Ti₃NbAl₆Pt₆ (Pmm2) by PET-OMAD-S (machine-learned potential) → volume 15.2 Å³ per atom
AgBi2O3F (P21/m) by SevenNet-l3i5+D3(BJ) (machine-learned potential) (remark: without LO-TO splitting) → highest zone-center phonon frequency 529 cm⁻¹
In₈Te₃Se₃S₂ (Pm), neutral In-on-Te antisite (In_Te) (site 2 of 3), 32-atom supercell, referenced to the pure elements by r2SCAN+D3(BJ) → formation energy 2.46 eV
CaSc₂MoO₆ (R3) by r2SCAN+rVV10 → largest spin moment on one atom 1.259 μB
Ba2SrCaSe3S (Pm) by DFT-HSE06 → hole mass (harmonic mean over directions) 0.486 m_e, energy of mixing from Ba2SrCaSe4 and Ba2SrCaS4 in the P2/m structure 3.580 meV/atom
K2MnSe2 (Ibam), Zn substituting for Mn, 1 in 6 by DFT (LDA) (remark: not the ground state) → net spin moment of the cell 25 μB, largest spin moment on one atom 4.317 μB
Cs₂BaCd₂S₄ (C2/m) by DFT-r2SCAN → mean electron effective mass 0.32 electron masses
BaZn2Ga6 (P4/mmm), neutral Ga vacancy (10-fold site), 36-atom cell, from the pure elements by DFT-r2SCAN → formation energy -0.25 eV
In₃Ga₂P₂Sb₃ (R3m), (112̄0) surface, 6.5 Å slab by HISS+SOC → ionization potential 5.35 eV
PdGeS₂Se (C2/m), O incorporated on the S sublattice (O_S) (2-fold site), site fraction 1/12 by r2SCAN+rVV10 → lattice constant a 14.33 Å, lattice constant b 3.457 Å, lattice constant c 9.362 Å, mean distance from the doped site to its 2 nearest neighbours 1.803 Å, change in volume per atom -1.272 %
Co₂NiB (C2), Cu incorporated on the Ni sublattice (Cu_Ni), site fraction 1/8 by DFT-HSE06 → density of states within about 0.4 eV of the Fermi level 0.229 states/eV per atom, spin polarisation near the Fermi level -9.67 %, net spin moment of the cell 30.79 μB, largest spin moment on one atom 2.092 μB
Rh₃IrGe₄ (Pm), neutral Ge-on-Ir antisite (Ge_Ir), supercell of 32 atoms by DFT-PBEsol → density of states within about 0.4 eV of the Fermi level 0.350 states/eV per atom
ZrTiMoPd (F-43m), neutral Ti vacancy, 32-atom cell, from the pure elements by rev-vdW-DF2 (remark: doubtful: it includes the strain energy of another functional's geometry) → formation energy 3.61 eV
Pd₂P (Fm3̄m), (111) surface, 13.0 Å slab by DFT-r2SCAN (remark: doubtful) → density of states within about 0.2 eV of the Fermi level 0.601 states/eV per atom
ScCu₅Sn₂ (P4/mmm), neutral Sn vacancy (V_Sn) (12-fold site), 32-atom supercell, referenced to the pure elements by DFT-HSE06 (remark: doubtful: it includes the strain energy of another functional's geometry) → formation energy 2.43 eV
Ta2O5 (Cmmm), Gd substituting for Ta, 1 in 12 by PET-OMat-S (machine-learned potential) → substitution energy 3.12 eV